Q: What does HSE06 on r2SCAN geometries give for a Ga atom (bonded to 4 O; 3.66 Å from the defect) (the higher in coupling of 2 such) at an O vacancy holding one H (charge +1; as H on metal; the missing O was bonded to 3 Ga and 1 Zn; nearest metals Ga at 2.1 Å, Zn at 2.2 Å, Ga at 2.4 Å, Ga at 2.5 Å and Ga at 3.1 Å) in amorphous InGaZnO4 of low density (5.53 g/cm³) (remark: such values missed their lab check; a learned potential made the glass; the structure isn't a minimum in HSE06)?
A: The nuclear quadrupole coupling constant C_Q of ⁷¹Ga is -17.7 MHz.